DFT-r2SCAN run on vacant Si site near the SiO₂/4H-SiC interface, SiO₂ on both polar faces, 1.3 Å from the SiO₂/4H-SiC(000-1) interface (C face, interface 2), on the SiC side, site bonded to 4 C (remark: one site in one model; the defect moves or rebonds away from this site; the same calculation in HSE06 missed its lab check) finished: ε(+2/+1) − E_VBM, 4H-SiC = 0.80 eV, ε(+1/-1) − E_VBM, 4H-SiC = 2.12 eV